Computed values

1. Sr2BaPbS4 [P2/m]: r²SCAN (remark: doubtful) conduction-band effective mass 0.48 m0
2. Cu2GaAlTe4 [I-4]: MS-B86bl (remark: doubtful) conduction-band effective mass 0.21 m0
3. hexagonal Cd2 Mn1 S3 [P6$_{3}$mc]: r2SCAN+rVV10 (remark: not the ground state) conduction-band effective mass 0.15 m0
4. LaYTa2O8 [C2]: LDA conduction-band effective mass 1.21 m0
5. triclinic Cs1 K1 S1 Sb2 Se1 Te2 [P1]: AK13 conduction-band effective mass 0.96 m0
6. rhombohedral Au3 C6 Li1 Na2 [R32]: r²SCAN conduction-band effective mass 0.30 m0
7. CuMgZnAlS4 [I-4]: r²SCAN conduction-band effective mass 0.24 m0
8. monoclinic As5 Ga1 Sb4 [Cm]: r²SCAN (remark: doubtful) conduction-band effective mass 0.38 m0
9. Ca3AsFBr2 [P4/mmm]: PBEsol conduction-band effective mass 0.38 m0
10. tetragonal As1 Na1 O1 Sr2 [P4/mmm]: WC conduction-band effective mass 0.19 m0
11. monoclinic Cd5 Mg1 S4 Se1 Te1 [Pm]: r²SCAN conduction-band effective mass 0.15 m0
12. hexagonal Al1 Li1 S2 [P6$_{3}$/mmc]: PBEsol conduction-band effective mass 0.50 m0
13. tetragonal In1 Na1 Te2 [P$\bar{4}$m2]: mTASK conduction-band effective mass 0.27 m0
14. Sn3SSe5 [R3]: LDA conduction-band effective mass 0.32 m0
15. rhombohedral As2 C1 Sr1 [R$\bar{3}$m]: PBEsol conduction-band effective mass 0.20 m0
16. KNaAg2C4N4 [P2/m]: PBEsol (remark: doubtful) conduction-band effective mass 0.69 m0